Crystal; Space group; Theory; Result
HfRuZn₄; F4̄3m; r²SCAN; E_form -0.38 eV per atom
NaPuSn2Cl8; P-1; r²SCAN+U; "number of 6d electrons per plutonium atom in filled states 1.7; number of 5f electrons per plutonium atom in filled states 5.2; occupied Pu 5f band center relative to the valence band maximum -0.56 eV; number of 5s electrons per tin atom in filled states 1.9; occupied Sn 5s band center relative to the valence band maximum -4.58 eV; number of 5p electrons per tin atom in filled states 1.3"
Hf₂Ir₃Al; P6₃/mmc; r²SCAN; "number of 5d electrons per hafnium atom in filled states 2.9; barycentre of the filled part of the Hf 5d band referenced to the Fermi energy -3.12 eV; number of 5d electrons per iridium atom in filled states 8.0; barycentre of the filled part of the Ir 5d band referenced to the Fermi energy -3.48 eV; number of 3p electrons per aluminum atom in filled states 2.3; barycentre of the filled part of the Al 3p band referenced to the Fermi energy -4.33 eV"
CePt₂In₇; I4/mmm; r²SCAN; "partial DOS of Ce 5d states at EF per eV and Ce atom 0.49; partial DOS of Ce 4f states at EF per eV and Ce atom 0.72; partial DOS of Pt 5d states at EF per eV and Pt atom 0.14; partial DOS of In 5s states at EF per eV and In atom 0.040; partial DOS of In 5p states at EF per eV and In atom 0.23"
Cs₃TiBr₆; C2/c; r²SCAN+U+rVV10 shifted to the HSE06 gap; "theoretical energy difference ΔE (absorption onset minus band gap) 1.16 eV; direct-transition absorption onset at α = 10 × 10⁴ cm⁻¹ 4.41 eV; direct-transition absorption coefficient α(589 nm) 0.00 per μm; ideal solar conversion efficiency of a 0.5 micron thick PV cell without phonon-assisted absorption 1.1 %"
Ca₅GaBi₆; C2/m; r²SCAN+rVV10; "hyperbolic window width 1.07 eV; average interband dielectric loss factor ε″ over the 800–2500 nm band 24"
CsNb(PO₄)₂; C2/m; r²SCAN shifted to the HSE06 gap; "refractive index in the long-wavelength limit 1.73; optical dielectric constant 2.98; index of refraction at 589 nm 1.77; birefringence Δn at long wavelengths 0.033; birefringence Δn at 589 nm 0.042; Abbe number Vd 24"
LaNpO₂I₂; P4mm; r²SCAN+rVV10; "conduction-band effective mass parallel to the ab plane 7.3 mₑ; conduction-band effective mass along c 3.8 mₑ"
K₂Am₃O₆; C2/m; r²SCAN; "μ0M 0.97 T; spin polarization at the Fermi level 100 %"
Mg₄AgAu₁₅; P4/mmm; r²SCAN; "L* 85; CIELAB a* 7; color parameter b* 13; metric chroma C*ab 15"
selenium; C2/m; r²SCAN+rVV10; minimum Se–Se interatomic distance 2.36 Å
TlAlS₂; C2/c; r²SCAN+rVV10; "single-crystal elastic constant C11 58.5 GPa; single-crystal elastic constant C12 34.2 GPa; single-crystal elastic constant C13 28.2 GPa; single-crystal elastic constant C22 58.3 GPa; single-crystal elastic constant C23 28.1 GPa; single-crystal elastic constant C33 62.1 GPa"
NdCu2Si2; I4/mmm; r²SCAN; "modulus of rigidity 80.0 GPa; modulus of elasticity 196 GPa; Poisson's ratio ν 0.23; ρ 6.65 g/cm³; bulk modulus 120 GPa; universal elastic anisotropy (AU) 0.16"
Rb₄CePa₃O₁₂; Im3̄m; r²SCAN; "ωp 2.00 eV; RMS Fermi velocity 2.61 ×10⁵ m/s; resistivity–mean free path product (ρλ) 35.3 ×10⁻¹⁶ Ω m²"
PdAuSb; I4mm; r²SCAN; "average Bader volume per Pd atom 17.1 Å³; average Bader volume per Au atom 20.0 Å³; average Bader volume per Sb atom 19.1 Å³"
Cs₄CaGe₃Br₁₂; Im3̄m; r²SCAN+rVV10; electron band mass 0.28 mₑ